Computed values

Formula, Symmetry, Case, Functional, Defect formation energy [eV]
Y₃Sc₄AlN₈, #3, "neutral scandium vacancy (V(Sc)) (site 1 of 4), 32-atom cell, chemical potentials of the pure elements", DFT-PBEsol, 9.10